Computed values

RPBE predicts that a 3-atom Pd cluster on Ru(0001) (lowest form found, unreacted with the surface) (remark: the same calculation in r2SCAN+rVV10 missed its lab check) has a binding energy per atom relative to isolated adatoms (positive = bound) of 0.13 eV, a dissociation energy for loss of one atom as an isolated adatom of 0.26 eV and a binding energy per atom relative to free atoms (positive = bound) of 3.20 eV.
r2SCAN+rVV10 gives Ir_4/m-HfO₂(1̄11) (clean surface) (most stable configuration found, no reaction with the surface) (remark: this method missed its lab check; rests on an intact structure that is metastable against reacting with the surface) a binding energy per atom relative to isolated adatoms (positive = bound) of 1.92 eV, a dissociation energy for loss of one atom as an isolated adatom of 2.58 eV and a fragmentation energy, N → 2 + 2 atoms, both fragments adsorbed of 2.79 eV.
PBEsol gives Ni_3 supported on Si(100)(2×1)-H, two H per dimer (one on each dimer atom) (most stable isomer identified, with any surface reaction) (remark: the same calculation in r2SCAN+rVV10 missed its lab check; an atom lies within the surface; it reacts with the surface, and a lower structure may well be missing) a binding energy per atom relative to isolated adatoms (positive = bound) of -0.07 eV, a formation energy per metal atom (reference: bulk metal) of 0.45 eV and a binding energy per atom relative to free atoms (positive = bound) of 5.00 eV.
rev-vdW-DF2 predicts that a 3-atom Ni cluster on monolayer MoS2 (lowest form found, unreacted with the surface) (remark: the same calculation in r2SCAN+rVV10 missed its lab check) has a binding energy per atom relative to isolated adatoms (positive = bound) of 0.09 eV, a dissociation energy for loss of one atom as an isolated adatom of 0.19 eV and a formation energy per metal atom (reference: bulk metal) of 1.37 eV.
HSE06+D3(BJ)//r2SCAN+rVV10 predicts that a 4-atom Rh cluster on clean beta-phase Si₃N₄(0001) (most stable configuration found, no reaction with the surface) (remark: the same calculation in r2SCAN+rVV10 missed its lab check; the surface is metastable, as it has a lower form) has a binding energy per atom relative to isolated adatoms (positive = bound) of 0.11 eV, a binding energy per atom relative to free atoms (positive = bound) of 4.72 eV and a fragmentation energy, N → 2 + 2 atoms, both fragments adsorbed of 0.13 eV.
RPBE gives Cu_4 adsorbed on NH-for-N substituted TiN(111) (the next N layer fully replaced by NH) (most stable configuration found, no reaction with the surface) (remark: the same calculation in r2SCAN+rVV10 missed its lab check; an idealized termination) a binding energy per atom relative to isolated adatoms (positive = bound) of 0.45 eV, a dissociation energy for loss of one atom as an isolated adatom of 0.13 eV, a formation energy per metal atom (reference: bulk metal) of 1.56 eV, a binding energy per atom relative to free atoms (positive = bound) of 1.48 eV and a fragmentation energy, N → 2 + 2 atoms, both fragments adsorbed of 0.40 eV.
r2SCAN+rVV10 predicts that a 5-atom W cluster on clean beta-phase Mo₂N(001) (most stable configuration found, no reaction with the surface) (remark: this method missed its lab check; rests on an intact structure that is metastable against reacting with the surface; the slab's magnetism may be an artefact) has a binding energy per atom relative to isolated adatoms (positive = bound) of 1.07 eV, a dissociation energy for loss of one atom as an isolated adatom of 1.48 eV, a formation energy per metal atom (reference: bulk metal) of 1.96 eV, a binding energy per atom relative to free atoms (positive = bound) of 6.39 eV and a fragmentation energy, N → 3 + 2 atoms, both fragments adsorbed of 2.57 eV.
RPBE gives cluster of 3 Co atoms on Ag(111) (most stable configuration found, no reaction with the surface) (remark: the same calculation in r2SCAN+rVV10 missed its lab check) a binding energy per atom relative to isolated adatoms (positive = bound) of 0.64 eV, a dissociation energy for loss of one atom as an isolated adatom of 1.22 eV, a formation energy per metal atom (reference: bulk metal) of 1.84 eV and a binding energy per atom relative to free atoms (positive = bound) of 2.51 eV.